Computed values

titanium aluminum oxide Ti3Al2O (P4132, #213) by first-order quasi-harmonic phonons in HSE06 (with r²SCAN's k-mesh correction) => quasi-harmonic atomic volume at room temperature (HSE06) 13.62 Å3/atom, fraction of the positive contribution to thermal expansion canceled by modes with negative Grüneisen parameters at room temperature (HSE06) 0.00 %